Calculated properties

With r2SCAN, we obtain for a Zn atom (bonded to 4 O; 2.47 Å from the defect) at interstitial H (charge +1; as a hydroxyl; nearest metals Zn at 2.5 Å, Zn at 2.6 Å, Zn at 2.6 Å, In at 2.7 Å and In at 3.2 Å) in amorphous InGaZnO4 of low density (5.24 g/cm³) (remark: not checked against measurements; a learned potential made the glass; includes a lasting rearrangement of the glass; without the cell's charged background, about 0.2 eV higher per unit of positive charge; with the core hole its sign may differ) an initial-state Zn 1s binding-energy shift (relative to its element's mean in the defect-free film) of -0.42 eV and an initial-state Zn 1s binding-energy shift (relative to the same atom without the defect) of 0.00 eV. Calculations on B-substituted polar orthorhombic ZrO2 with B on 12.5% of cation sites and 3.12% of the O sites vacant to compensate it (stress-free, one quasi-random Zr28B4O62 cell, single domain, axis 1 the long one and 3 along the polarization as counted from fluorite) with LDA (remark: not checked against measurements; the polar phase is strongly distorted) yield a piezoelectric constant d33 of -1.9 pm/V, a piezoelectric constant d31 of 0.3 pm/V, a piezoelectric constant d32 of -1.0 pm/V, a piezoelectric constant d15 of -0.2 pm/V, a piezoelectric constant d24 of 9.8 pm/V and a piezoelectric constant d33,f of a clamped film (along c) of -2.09 pm/V. With RPBE ΔSCF on r²SCAN+rVV10 geometries, we obtain for a surface W atom (bonded to 10 W, and to Mo and Cl of the adsorbate; 0.1 Å above the adsorbate-free surface's top heavy atom; one of 4 alike) beside the adsorbed product of the step MoCl4* → MoCl3* + Cl* (earlier: MoCl5 dissociates at its bond to Cl) on W(110) (clean surface) (coverage 0.88 per nm²) (remark: its lab check passed, but had no case like this; the product may have lower forms) a core-level W 4f7/2 binding energy (from the Fermi level, calibrated to one measured line) of 31.34 eV and a core-level W 4f7/2 binding-energy shift (relative to the substrate's own line) of -0.05 eV. Calculations on the reaction CH3N* → CH3* + N* on Mo(110) with optB88-vdW//rev-vdW-DF2 (remark: not checked against measurements) yield a reaction energy (each species adsorbed separately) of -0.44 eV.